According to r2SCAN+rVV10, Ra3Te2Se [P-3m1] has an in-plane electron effective mass m*ab of 0.41 m_0 and an electron effective mass along c of 0.42 m_0.

At the r2SCAN level, TlAsO4 [Cmcm] shows a r2SCAN band gap before spin-orbit correction of 1.11 eV.

According to r2SCAN+rVV10, BaYCuTeS2 [Cmcm] (remark: elastically unstable) has a ρ_calc of 4.95 g/cc.

According to r2SCAN, intermetallic SrMgRh [P4/nmm, #129] has a 400–700 nm absorption cross section per volume of a sphere in water in the small-particle limit of 23 μm²/μm³ and a 700–1350 nm absorption cross section per volume of a sphere in water in the small-particle limit of 6.4 μm²/μm³.

At the r2SCAN shifted to the HSE06 gap level, Na₃Ho₃TeS₈ [R3̄m, #166] (remark: 4f levels left out) shows a calculated absorption onset energy minus bandgap of 0.22 eV, a photon energy at which the direct absorption coefficient reaches 10 μm⁻¹ of 2.74 eV, a direct optical absorption coefficient α at λ = 589 nm of 0.00 per μm and a maximum theoretical PV efficiency for a 0.5-micrometer-thick absorber (direct absorption only) of 8.6 %.

At the r2SCAN+rVV10 level, CsNpSeF₂ [Cmcm, #63] shows an abs(m_spin) on Np (SOC) of 3.11 μ_B and a spin contribution to the total magnetic moment with SOC of 3.87 μB per formula unit.

At the HSE06 level, K₂TaPN₄ [I4̄, #82] shows a calculated min. direct gap of 4.09 eV, a calculated energy gap including spin-orbit interaction of 4.08 eV and a calculated smallest direct gap including spin–orbit coupling (SOC) of 4.08 eV.

At the r2SCAN+rVV10 level, SbP₂ [C2/m, #12] shows a mean interband ε″ (800–2500 nm) of 23.